DFT results

MACE-MPA-0+D3(BJ) (machine-learned potential) gives monoclinic TaBiSr$_2$O$_6$ [C2/m, No. 12] a G$_H$ of 46.39 GPa, an E$_{Hill}$ of 124.2 GPa, a Poisson's ratio (Voigt–Reuss–Hill average) of 0.339, an isotropic aggregate V$_P$ of 5.095 km s⁻¹, a shear sound speed (polycrystalline) of 2.515 km s⁻¹ and a θ$_D$ from the mean sound velocity of 341.1 K. rev-vdW-DF2 gives triclinic Sc$_2$Si$_4$O$_{11}$ [P$\bar{1}$, No. 2] (-0.8% uniaxial strain along [100]) a mean atomic volume of 15 Å^3/atom. LDA gives Hg3Zn3SSe5 [P3m1] (remark: doubtful: it includes the strain energy of another functional's geometry) a heat of formation of -0.4 eV atom⁻¹. TM predicts that CsUZrTe5 [Pmma] (remark: doubtful) has a net magnetic moment μ of 0.2 Bohr magnetons per atom.